{"compound": "baddeleyite-type HfO2", "system": "N_{i}-Ta_{Hf} pair, charge +1, spin 1/2, about C1 symmetry", "method": "r2SCAN on HSE06 geometries", "remark": "this charge is never the stable one", "combined contribution of all hafnium atoms to the net spin magnetisation [electrons]": 0.02, "combined contribution of all nitrogen atoms to the net spin magnetisation [electrons]": 0.53, "combined contribution of all oxygen atoms to the net spin magnetisation [electrons]": 0.48, "combined contribution of all tantalum atoms to the net spin magnetisation [electrons]": -0.02}